| formula | space group | functional | density of states within about 0.4 eV of the Fermi level [states/eV per atom] |
|---|---|---|---|
| BaLa3Al8 | P3m1, No. 156 | HSE06 | 0.509 |
| AuAg | C2/m, No. 12 | HSE06 | 0.224 |
| Y3SnC | Pm-3m | HSE06 | 0.371 |
| TaVGe | P4/nmm, No. 129 | HSE06 | 0.393 |